{"formula": "Rh2GeAs", "sg": "Pmc21", "xc": "r2SCAN+rVV10", "ρ [g/cc]": 9.66, "decomposition energy ΔE_d (compound minus competing phases) [meV/atom]": -24, "cohesive energy of the solid [eV per atom]": 5.30, "total density of states (TDOS) at E_F [per eV per atom]": 0.16}
{"formula": "BaNiIn2", "sg": "Cmcm", "xc": "r2SCAN", "ρ [g/cc]": 6.82, "decomposition energy ΔE_d (compound minus competing phases) [meV/atom]": 93, "cohesive energy of the solid [eV per atom]": 3.27, "total density of states (TDOS) at E_F [per eV per atom]": 0.53}
{"formula": "CaCuAs", "sg": "Pnma", "xc": "r2SCAN", "ρ [g/cc]": 5.18, "decomposition energy ΔE_d (compound minus competing phases) [meV/atom]": 89, "cohesive energy of the solid [eV per atom]": 3.81}
{"formula": "Sc4Bi3Se", "sg": "Cmmm", "xc": "PBEsol", "ρ [g/cc]": 7.49, "decomposition energy ΔE_d (compound minus competing phases) [meV/atom]": 42, "total density of states (TDOS) at E_F [per eV per atom]": 0.38}
{"formula": "CuMn2(PO4)3", "sg": "P-1", "xc": "r2SCAN", "ρ [g/cc]": 3.66, "decomposition energy ΔE_d (compound minus competing phases) [meV/atom]": 46, "cohesive energy of the solid [eV per atom]": 5.09}
{"formula": "MnP-type platinum monogermanide", "sg": "Pnma", "xc": "rev-vdW-DF2", "ρ [g/cc]": 13.37, "decomposition energy ΔE_d (compound minus competing phases) [meV/atom]": -39, "total density of states (TDOS) at E_F [per eV per atom]": 0.26}
{"formula": "BiInTe", "sg": "Pbam", "xc": "r2SCAN+rVV10", "ρ [g/cc]": 7.17, "decomposition energy ΔE_d (compound minus competing phases) [meV/atom]": -15, "cohesive energy of the solid [eV per atom]": 2.87}
{"formula": "LaTiTaO6", "sg": "Pna2_1", "xc": "r2SCAN", "ρ [g/cc]": 6.80, "decomposition energy ΔE_d (compound minus competing phases) [meV/atom]": -20, "cohesive energy of the solid [eV per atom]": 7.21}
{"formula": "Tl2PbO4", "sg": "Fd-3m", "xc": "r2SCAN", "ρ [g/cc]": 9.70, "decomposition energy ΔE_d (compound minus competing phases) [meV/atom]": 29, "cohesive energy of the solid [eV per atom]": 3.51}
{"formula": "Tl2V3O8", "sg": "P4bm", "xc": "r2SCAN+U", "ρ [g/cc]": 5.29, "decomposition energy ΔE_d (compound minus competing phases) [meV/atom]": -16}
{"formula": "MgZnSiTe4", "sg": "I-4", "xc": "r2SCAN", "ρ [g/cc]": 4.75, "decomposition energy ΔE_d (compound minus competing phases) [meV/atom]": 32, "cohesive energy of the solid [eV per atom]": 2.89}
{"formula": "GaV3O8", "sg": "Cm", "xc": "r2SCAN+rVV10", "ρ [g/cc]": 4.35, "decomposition energy ΔE_d (compound minus competing phases) [meV/atom]": 25, "cohesive energy of the solid [eV per atom]": 5.87}
{"formula": "Ca2W3O8", "sg": "Cm", "xc": "r2SCAN+U", "ρ [g/cc]": 7.69, "decomposition energy ΔE_d (compound minus competing phases) [meV/atom]": 170}
{"formula": "cubic Laves phase ScAl2", "xc": "r2SCAN", "ρ [g/cc]": 3.05, "decomposition energy ΔE_d (compound minus competing phases) [meV/atom]": -50, "cohesive energy of the solid [eV per atom]": 4.27, "total density of states (TDOS) at E_F [per eV per atom]": 0.57, "experimental value": "density 3.017 g/cm³ (X-ray density)"}
{"formula": "Ti3SnO8", "sg": "Immm", "xc": "r2SCAN+rVV10", "ρ [g/cc]": 5.02, "decomposition energy ΔE_d (compound minus competing phases) [meV/atom]": 33, "cohesive energy of the solid [eV per atom]": 6.41}
{"formula": "Y2Ir3Al", "sg": "R-3m", "xc": "r2SCAN", "ρ [g/cc]": 12.14, "decomposition energy ΔE_d (compound minus competing phases) [meV/atom]": -20, "cohesive energy of the solid [eV per atom]": 6.52, "total density of states (TDOS) at E_F [per eV per atom]": 0.47}